{"formula": "tetragonal NpLi4O5", "sg": "I4/m", "case": "neutral hydrogen interstitial defect, 30-atom cell", "xc": "DFT-PBEsol", "largest displacement magnitude among host-lattice atoms [Å]": 0.294}
{"formula": "monoclinic LaHS2", "sg": "P21/m", "case": "neutral hydrogen self-interstitial, 32-atom cell", "xc": "DFT-r2SCAN", "largest displacement magnitude among host-lattice atoms [Å]": 0.136}
{"formula": "La5PSb4", "sg": "I4/mmm", "case": "neutral Sb interstitial, 30-atom cell", "xc": "DFT-r2SCAN", "largest displacement magnitude among host-lattice atoms [Å]": 0.256}
{"formula": "rhombohedral RuScSr2O6", "sg": "R-3", "case": "neutral oxygen self-interstitial, 30-atom cell", "xc": "DFT-r2SCAN", "remark": "not the ground state", "largest displacement magnitude among host-lattice atoms [Å]": 0.893}
{"formula": "trigonal Hf6O", "sg": "P-31m", "case": "neutral hydrogen interstitial defect, 28-atom cell", "xc": "DFT-r2SCAN", "largest displacement magnitude among host-lattice atoms [Å]": 0.026}
{"formula": "monoclinic CoLa2Ge2", "sg": "C2/m", "case": "neutral cobalt-on-germanium antisite defect (9-fold site), 30-atom cell", "xc": "DFT-r2SCAN", "largest displacement magnitude among host-lattice atoms [Å]": 0.233}
{"formula": "monoclinic Al2Ga6NP7", "sg": "Pm", "case": "neutral gallium monovacancy (site 4 of 6), 32-atom cell", "xc": "DFT-r2SCAN", "largest displacement magnitude among host-lattice atoms [Å]": 0.377}
{"formula": "orthorhombic NiTeO4", "sg": "Imma", "case": "neutral lithium interstitial defect, 24-atom cell", "xc": "DFT-r2SCAN", "remark": "not the ground state", "largest displacement magnitude among host-lattice atoms [Å]": 0.060}
{"formula": "rhombohedral BiInTl2Br6", "sg": "R3", "case": "neutral hydrogen interstitial defect, 30-atom cell", "xc": "DFT-PBEsol", "largest displacement magnitude among host-lattice atoms [Å]": 1.826}
{"formula": "tetragonal WBe12", "sg": "I4/mmm", "case": "neutral hydrogen interstitial defect, 52-atom cell", "xc": "DFT-r2SCAN", "largest displacement magnitude among host-lattice atoms [Å]": 0.081}
{"formula": "La3Zn2Sn2", "sg": "Immm", "case": "neutral Sn interstitial, 35-atom cell", "xc": "DFT-r2SCAN", "largest displacement magnitude among host-lattice atoms [Å]": 3.857}
{"formula": "monoclinic Rh4Ru", "sg": "C2/m", "case": "neutral oxygen interstitial defect, 30-atom cell", "xc": "DFT-r2SCAN", "largest displacement magnitude among host-lattice atoms [Å]": 0.290}
{"formula": "SrMg8Zn4", "sg": "I4/mmm", "case": "neutral N interstitial, 52-atom cell", "xc": "DFT-r2SCAN", "largest displacement magnitude among host-lattice atoms [Å]": 0.155}
{"formula": "Ba2Pd3AuSn4", "sg": "P-4m2", "case": "neutral Pd interstitial, 30-atom cell", "xc": "DFT-r2SCAN", "largest displacement magnitude among host-lattice atoms [Å]": 0.391}
{"formula": "tetragonal AlRh3Ca2Si4", "sg": "P-4m2", "case": "neutral calcium self-interstitial, 30-atom cell", "xc": "DFT-r2SCAN", "largest displacement magnitude among host-lattice atoms [Å]": 1.230}
{"formula": "orthorhombic PtCs2P2", "sg": "Cmcm", "case": "neutral helium interstitial defect, 30-atom cell", "xc": "DFT-r2SCAN", "largest displacement magnitude among host-lattice atoms [Å]": 0.561}
{"formula": "orthorhombic NbTi2Si6", "sg": "C222", "case": "neutral hydrogen interstitial defect, 36-atom cell", "xc": "DFT-r2SCAN", "largest displacement magnitude among host-lattice atoms [Å]": 0.135}
{"formula": "monoclinic Ga6PAs4Sb", "sg": "Cm", "case": "neutral gallium self-interstitial, 36-atom cell", "xc": "DFT-r2SCAN", "largest displacement magnitude among host-lattice atoms [Å]": 0.132}
{"formula": "Zr5Pb3", "sg": "P63/mcm", "case": "neutral H interstitial, 32-atom cell", "xc": "DFT-r2SCAN", "largest displacement magnitude among host-lattice atoms [Å]": 0.022}
{"formula": "orthorhombic ZnTi3O", "sg": "Cmcm", "case": "neutral titanium monovacancy (site 2 of 2), 30-atom cell", "xc": "DFT-r2SCAN", "largest displacement magnitude among host-lattice atoms [Å]": 0.147}
{"formula": "hexagonal Ga2O3", "sg": "P63/mmc", "case": "neutral argon interstitial defect, 40-atom cell", "xc": "DFT-HSE06", "largest displacement magnitude among host-lattice atoms [Å]": 1.163}
{"formula": "monoclinic Pb2LuSbO6", "sg": "C2/m", "case": "neutral oxygen self-interstitial, 30-atom cell", "xc": "DFT-r2SCAN", "remark": "doubtful: the cell's symmetry or starting geometry may have kept it from a lower structure", "largest displacement magnitude among host-lattice atoms [Å]": 0.276}
{"formula": "orthorhombic SnAlCu14", "sg": "Amm2", "case": "neutral boron interstitial defect, 48-atom cell", "xc": "DFT-r2SCAN", "largest displacement magnitude among host-lattice atoms [Å]": 0.424}
{"formula": "tetragonal Zn2Pd5La2", "sg": "P4/mmm", "case": "neutral zinc self-interstitial, 36-atom cell", "xc": "DFT-r2SCAN", "largest displacement magnitude among host-lattice atoms [Å]": 0.820}